N on O's site in Ag2HfTeO6 (R3) was studied in r2SCAN, against HSE06's band edges, where its donor ionization energy ΔE$_D$ from the conduction band edge equals 2.04 eV, its depth ΔE of the deepest defect level from the closer of E$_c$ and E$_v$ equals 0.80 eV and its dopant acceptor level above the VBM equals 1.55 eV. Within r2SCAN+U ΔSCF, scaled to measurement, KNa2GdBr6 (No. 146) is found to have an est. first 4f-to-5d transition energy of Ce(III) in absorption of 3.52 eV. the cesium potassium copper arsenide CsK$_4$CuAs$_2$ (P6$_3$/mmc, hexagonal) was studied in r2SCAN+rVV10, where its calculated electronic band gap equals 0.69 eV. Within r²SCAN, Li$_6$ZnGa$_2$ intermetallic (Cmcm, orthorhombic) is found to have a cell volume per atom of 15.3 Å3/atom. PrNi2Sb2 (P4/nmm) was studied in r²SCAN, where its mass density equals 8.36 g/cm³, its energy relative to competing phases equals -6 meV/atom and its DOS at the Fermi level equals 0.41 per eV per atom. Within r2SCAN+rVV10, B1 neodymium antimonide is found to have a mass density of 6.84 g/cm³, an energy relative to competing phases of -262 meV/atom and a DOS at the Fermi level of 0.11 per eV per atom. W on In's site in ScInTe3 (Cmc21) was studied in the study of a defect in HSE06 (with r2SCAN+rVV10's lattice and size correction), where its HSE06 donor charge transition level below the conduction band minimum equals 0.53 eV and its HSE06 depth of the defect's deepest level from the nearer band edge equals 0.53 eV. Within r2SCAN+rVV10, bismuth niobate (I4$_1$/a, tetragonal) is found to have a formation energy per atom of -2.33 eV per atom. Within r2SCAN, against HSE06's band edges, a gallium-for-titanium substitution in titanium tin oxide TiSnO$_4$ (Cmmm, orthorhombic) is found to have an acceptor level position above E$_v$ of 0.63 eV and a depth ΔE of the deepest defect level from the closer of E$_c$ and E$_v$ of 0.63 eV. the lutetium cadmium oxide Lu$_2$CdO$_4$ (Fd-3m, cubic) was studied in r²SCAN, where its net spin moment equals 0.00 μB per atom. Within r²SCAN, the (001) face of lanthanum copper germanide La$_3$CuGe$_3$ (Imm2, orthorhombic) (remark: on the first side of (001), C next to La, H to Ge and La) is found to have a CH$_4$ dissociation barrier relative to the adsorbed molecule at the r2SCAN level of 1.09 eV, a r2SCAN activation energy for CH$_4$ dissociation from the gas phase of 0.993 eV, a DFT-r2SCAN energy of side-by-side CH$_4$ dissociation products of 0.36 eV and a transition-state energy E$_{TS}$ for dissociative adsorption of CH$_4$ (r²SCAN) of 0.99 eV. the manganese tungsten selenide MnW$_{17}$Se$_{36}$ (Amm2, orthorhombic) was studied in r2SCAN+rVV10, where its cell volume per atom equals 20.6 Å3/atom.